Relaxed structures from a DFT study of O on S's site in MoS2 (P63/mmc); 2H polytype, at the measured lattice

They can include metastable forms, forms that only their symmetry keeps from distorting, and reference structures, such as a clean host or a free molecule. Many lattices were held, and may come from another functional. Learned potentials proposed many of the starting structures, and made any amorphous part.

A supercell with the defect (24 Mo, 1 O and 47 S atoms), relaxed in r2SCAN:
72
Lattice="0 10.9777 0 9.507 -5.4889 0 -3.169 0 -12.324" pbc="T T T"
S 3.222 -1.832 -10.797
S 1.573 0.912 -10.81
S 4.775 0.855 -10.795
S -1.621 0.953 -10.796
S 6.335 3.643 -10.809
S -0.06 3.657 -10.796
S 3.166 3.652 -10.813
S -1.613 6.344 -10.795
S 1.589 6.401 -10.81
S 4.783 6.442 -10.797
S -0.004 9.141 -10.813
O 6.335 -1.838 -10.296
Mo 1.589 -0.919 -9.262
Mo 3.167 1.813 -9.261
Mo 1.572 4.57 -9.262
Mo 4.756 4.573 -9.261
Mo -0.006 7.302 -9.261
Mo -1.595 10.062 -9.261
Mo 6.334 -3.593 -9.21
Mo 4.813 -0.961 -9.212
Mo -0.016 1.829 -9.249
Mo 6.334 1.81 -9.247
Mo -1.652 4.528 -9.212
Mo 3.178 7.318 -9.249
S 3.172 -1.825 -7.698
S -1.602 0.908 -7.696
S 1.58 0.908 -7.706
S 4.743 0.893 -7.697
S -0.01 3.664 -7.698
S 3.165 3.651 -7.714
S 6.335 3.651 -7.705
S -1.58 6.382 -7.697
S 1.583 6.397 -7.706
S 4.764 6.397 -7.696
S -0.002 9.14 -7.714
S 6.335 -1.837 -7.569
S 6.339 -3.654 -4.623
S 1.586 -0.908 -4.626
S 4.753 -0.907 -4.623
S 7.924 -0.906 -4.626
S 0.001 1.835 -4.629
S 3.171 1.837 -4.626
S 6.339 1.837 -4.625
S 1.587 4.582 -4.629
S 4.755 4.582 -4.625
S 7.924 4.581 -4.626
S 0.001 7.325 -4.626
S 3.171 7.326 -4.626
Mo 7.926 -4.566 -3.072
Mo 3.171 -1.823 -3.071
Mo 6.342 -1.822 -3.072
Mo 1.586 0.923 -3.073
Mo 4.755 0.923 -3.071
Mo 7.925 0.921 -3.071
Mo 0.003 3.666 -3.078
Mo 3.17 3.667 -3.073
Mo 6.34 3.667 -3.072
Mo 1.586 6.409 -3.073
Mo 4.756 6.411 -3.071
Mo 0.002 9.155 -3.073
S 6.341 -3.652 -1.518
S 1.585 -0.907 -1.519
S 4.756 -0.908 -1.518
S 7.93 -0.911 -1.519
S 0.002 1.842 -1.519
S 3.168 1.837 -1.519
S 6.34 1.836 -1.518
S 1.581 4.578 -1.52
S 4.754 4.58 -1.519
S 7.925 4.581 -1.519
S 0.002 7.324 -1.519
S 3.169 7.324 -1.518

A supercell with the defect (24 Mo, 1 O and 47 S atoms), relaxed in HSE06:
72
Lattice="0 10.9777 0 9.507 -5.4889 0 -3.169 0 -12.324" pbc="T T T"
S 3.22 -1.832 -10.781
S 1.573 0.912 -10.794
S 4.774 0.857 -10.779
S -1.62 0.951 -10.78
S 6.335 3.643 -10.792
S -0.058 3.656 -10.78
S 3.166 3.652 -10.795
S -1.612 6.346 -10.779
S 1.589 6.401 -10.794
S 4.782 6.44 -10.78
S -0.004 9.141 -10.796
O 6.335 -1.837 -10.284
Mo 1.589 -0.918 -9.261
Mo 3.166 1.812 -9.26
Mo 1.572 4.571 -9.261
Mo 4.757 4.573 -9.26
Mo -0.005 7.302 -9.26
Mo -1.596 10.062 -9.26
Mo 6.334 -3.59 -9.212
Mo 4.815 -0.962 -9.215
Mo -0.016 1.829 -9.249
Mo 6.334 1.81 -9.247
Mo -1.654 4.528 -9.214
Mo 3.178 7.318 -9.249
S 3.175 -1.824 -7.715
S -1.604 0.91 -7.713
S 1.58 0.908 -7.721
S 4.744 0.891 -7.714
S -0.012 3.665 -7.715
S 3.165 3.651 -7.73
S 6.335 3.651 -7.72
S -1.581 6.38 -7.714
S 1.583 6.397 -7.721
S 4.766 6.399 -7.713
S -0.002 9.14 -7.73
S 6.335 -1.837 -7.586
S 6.34 -3.654 -4.607
S 1.586 -0.908 -4.609
S 4.754 -0.907 -4.607
S 7.924 -0.906 -4.61
S 0.001 1.835 -4.612
S 3.171 1.837 -4.61
S 6.339 1.836 -4.609
S 1.587 4.582 -4.612
S 4.755 4.582 -4.609
S 7.924 4.581 -4.609
S 0.001 7.325 -4.61
S 3.171 7.326 -4.609
Mo 7.926 -4.567 -3.072
Mo 3.171 -1.823 -3.071
Mo 6.341 -1.822 -3.072
Mo 1.586 0.922 -3.073
Mo 4.755 0.922 -3.071
Mo 7.925 0.921 -3.072
Mo 0.003 3.666 -3.077
Mo 3.17 3.666 -3.073
Mo 6.34 3.666 -3.072
Mo 1.586 6.409 -3.073
Mo 4.756 6.41 -3.071
Mo 0.002 9.154 -3.073
S 6.341 -3.652 -1.534
S 1.585 -0.907 -1.535
S 4.756 -0.908 -1.535
S 7.929 -0.911 -1.535
S 0.002 1.841 -1.536
S 3.169 1.837 -1.535
S 6.34 1.836 -1.535
S 1.582 4.579 -1.536
S 4.754 4.58 -1.535
S 7.925 4.581 -1.535
S 0.002 7.324 -1.535
S 3.169 7.324 -1.535

A supercell with the defect (24 Mo, 1 O and 47 S atoms), relaxed in PBEsol:
72
Lattice="0 10.9777 0 9.507 -5.4889 0 -3.169 0 -12.324" pbc="T T T"
S 3.217 -1.835 -10.791
S -1.621 0.945 -10.79
S 1.572 0.909 -10.805
S 4.771 0.855 -10.789
S 3.165 3.648 -10.808
S 6.334 3.638 -10.803
S -0.057 3.654 -10.79
S -1.611 6.343 -10.789
S 1.589 6.398 -10.805
S 4.781 6.434 -10.79
S -0.005 9.137 -10.808
O 6.334 -1.841 -10.29
Mo 1.587 -0.923 -9.26
Mo 3.165 1.81 -9.259
Mo 1.572 4.566 -9.26
Mo 4.755 4.569 -9.258
Mo -0.006 7.299 -9.259
Mo -1.596 10.058 -9.258
Mo 6.333 -3.596 -9.209
Mo 4.813 -0.965 -9.211
Mo -0.017 1.825 -9.246
Mo 6.333 1.807 -9.244
Mo -1.653 4.524 -9.211
Mo 3.176 7.314 -9.247
S 3.172 -1.828 -7.699
S -1.603 0.905 -7.698
S 1.579 0.904 -7.707
S 4.742 0.889 -7.699
S 3.164 3.648 -7.715
S 6.334 3.648 -7.706
S -0.011 3.661 -7.699
S -1.581 6.378 -7.699
S 1.582 6.393 -7.707
S 4.764 6.394 -7.698
S -0.003 9.136 -7.715
S 6.334 -1.841 -7.568
S 6.34 -3.65 -4.623
S 1.587 -0.905 -4.624
S 4.754 -0.903 -4.622
S 7.924 -0.902 -4.627
S 0.002 1.838 -4.629
S 3.172 1.84 -4.625
S 6.34 1.841 -4.624
S 1.589 4.586 -4.628
S 4.756 4.586 -4.623
S 7.925 4.584 -4.624
S 0.002 7.329 -4.625
S 3.172 7.33 -4.624
Mo 7.927 -4.563 -3.075
Mo 3.172 -1.819 -3.072
Mo 6.342 -1.819 -3.075
Mo 1.587 0.926 -3.075
Mo 4.756 0.926 -3.073
Mo 7.926 0.925 -3.074
Mo 0.004 3.669 -3.081
Mo 3.171 3.67 -3.075
Mo 6.341 3.67 -3.073
Mo 1.588 6.413 -3.075
Mo 4.757 6.414 -3.072
Mo 0.003 9.158 -3.074
S 6.343 -3.648 -1.524
S 1.586 -0.903 -1.524
S 4.757 -0.905 -1.523
S 7.929 -0.907 -1.527
S 0.003 1.844 -1.527
S 3.169 1.841 -1.524
S 6.341 1.839 -1.523
S 1.584 4.583 -1.527
S 4.755 4.584 -1.523
S 7.926 4.585 -1.524
S 0.003 7.327 -1.524
S 3.17 7.328 -1.523

A supercell with the defect (24 Mo, 1 O and 47 S atoms), relaxed in RPBE:
72
Lattice="0 10.9777 0 9.507 -5.4889 0 -3.169 0 -12.324" pbc="T T T"
S 3.218 -1.834 -10.811
S -1.619 0.946 -10.81
S 1.573 0.91 -10.823
S 4.772 0.857 -10.809
S 3.166 3.65 -10.826
S 6.335 3.641 -10.822
S -0.056 3.655 -10.81
S -1.61 6.345 -10.809
S 1.589 6.399 -10.823
S 4.781 6.435 -10.81
S -0.004 9.139 -10.826
O 6.335 -1.84 -10.325
Mo 1.588 -0.922 -9.262
Mo 3.166 1.811 -9.262
Mo 1.573 4.567 -9.262
Mo 4.756 4.57 -9.261
Mo -0.006 7.3 -9.262
Mo -1.595 10.059 -9.261
Mo 6.334 -3.599 -9.215
Mo 4.81 -0.962 -9.217
Mo -0.015 1.826 -9.25
Mo 6.334 1.809 -9.248
Mo -1.649 4.528 -9.216
Mo 3.176 7.315 -9.25
S 3.172 -1.827 -7.687
S -1.602 0.906 -7.685
S 1.58 0.905 -7.693
S 4.743 0.891 -7.686
S 3.165 3.649 -7.701
S 6.334 3.649 -7.692
S -0.01 3.662 -7.687
S -1.581 6.38 -7.686
S 1.583 6.394 -7.693
S 4.764 6.395 -7.685
S -0.002 9.138 -7.701
S 6.335 -1.839 -7.565
S 6.34 -3.651 -4.634
S 1.586 -0.905 -4.637
S 4.754 -0.905 -4.634
S 7.925 -0.904 -4.637
S 0.002 1.838 -4.64
S 3.17 1.839 -4.637
S 6.34 1.839 -4.637
S 1.587 4.584 -4.64
S 4.755 4.584 -4.637
S 7.924 4.584 -4.638
S 0.001 7.327 -4.637
S 3.171 7.328 -4.637
Mo 7.927 -4.564 -3.07
Mo 3.171 -1.82 -3.07
Mo 6.342 -1.82 -3.07
Mo 1.586 0.925 -3.071
Mo 4.755 0.925 -3.07
Mo 7.925 0.923 -3.07
Mo 0.003 3.668 -3.075
Mo 3.17 3.669 -3.071
Mo 6.34 3.669 -3.071
Mo 1.586 6.411 -3.071
Mo 4.756 6.413 -3.069
Mo 0.002 9.157 -3.072
S 6.342 -3.65 -1.504
S 1.585 -0.905 -1.505
S 4.756 -0.906 -1.504
S 7.93 -0.909 -1.503
S 0.002 1.844 -1.503
S 3.168 1.84 -1.505
S 6.34 1.838 -1.505
S 1.582 4.58 -1.504
S 4.754 4.582 -1.505
S 7.925 4.583 -1.505
S 0.002 7.326 -1.505
S 3.169 7.327 -1.505
